| formula | space group | system | theory | remark | configurational energy relative to the ordered Cm structure containing 42% unlike pairs [meV/atom] |
|---|---|---|---|---|---|
| W2MoSe3STe2 | P1 | Cm order with 17% unlike pairs | optB86b-vdW | doubtful: it includes the strain energy of another functional's geometry | -6.333 |
| ordered Mg₀.₂₅Zn₀.₇₅Se | Pm, monoclinic | - | GGA-PBEsol | - | -1.090 |